{"compound": "*CH2C(CH)C(CH2)O + *O → *CH2C(C)C(CH2)O + *OH on Ru(10-11)", "method": "rev-vdW-DF2", "remark": "this method missed its lab check", "E_TS − E_IS, with the reactants adsorbed separately as the initial state [eV]": 1.47}
{"compound": "*Ir(CH2CHCH2)(CO)3 + *O → *Ir(CH2CHCH)(CO)3 + *OH on Ir(211)", "method": "r2SCAN+rVV10//rev-vdW-DF2", "remark": "the same calculation in rev-vdW-DF2 missed its lab check; the barrier may be far too high, as the path may not begin at the reactant's lowest pose; further bonds break past the saddle", "E_TS − E_IS, with the reactants adsorbed separately as the initial state [eV]": 1.94}
{"compound": "Langmuir–Hinshelwood step cyclo[C(CH)CHCHCHCH](a) + O(a) → cyclo[C(C)CHCHCHCH](a) + OH(a) over Rh(211)", "method": "r2SCAN+rVV10//rev-vdW-DF2", "remark": "the same calculation in rev-vdW-DF2 missed its lab check; the slab's lower magnetic state isn't used", "E_TS − E_IS, with the reactants adsorbed separately as the initial state [eV]": 0.82}
{"compound": "*MoOF4 + *H → *MoOF3 + *HF on Mo(110)", "method": "RPBE//rev-vdW-DF2", "remark": "the saddle is only one stage's, and another may be higher; DFT didn't follow the whole path", "E_TS − E_IS, with the reactants adsorbed separately as the initial state [eV]": 1.54}
{"compound": "surface reaction Cu(C2H5)* + H* = Cu* + C2H6* on the (111) facet of Cu", "method": "optB88-vdW//rev-vdW-DF2", "remark": "the same calculation in rev-vdW-DF2 missed its lab check; the saddle is only one stage's, and another may be higher; DFT didn't follow the whole path", "E_TS − E_IS, with the reactants adsorbed separately as the initial state [eV]": 0.72}
{"compound": "conversion of surface-bound Al(CH3)2 and WOF4 into surface-bound Al(CH3)2F and WOF3 on W(110)", "method": "RPBE//rev-vdW-DF2", "remark": "only an estimate, as no saddle converged", "E_TS − E_IS, with the reactants adsorbed separately as the initial state [eV]": 0.25}
{"compound": "surface step NbCl2* + H* ⟶ NbCl* + HCl* on NbSi2(10-12) terminated by Si", "method": "RPBE//rev-vdW-DF2", "remark": "the surface itself rearranges", "E_TS − E_IS, with the reactants adsorbed separately as the initial state [eV]": 0.98}
{"compound": "reaction Ta(N(CH3)2)3(NH2)* + H* → Ta(N(CH3)2)2(NH2)* + HN(CH3)2* on N-terminated ε-TaN(10-11)", "method": "r2SCAN+rVV10//rev-vdW-DF2", "remark": "the same calculation in rev-vdW-DF2 missed its lab check", "E_TS − E_IS, with the reactants adsorbed separately as the initial state [eV]": 2.22}
{"compound": "step in which adsorbed NH3 and adsorbed I react to give adsorbed NH2 and adsorbed HI on Co/Si-terminated CoSi(100)", "method": "rev-vdW-DF2", "remark": "this method missed its lab check", "E_TS − E_IS, with the reactants adsorbed separately as the initial state [eV]": 1.35}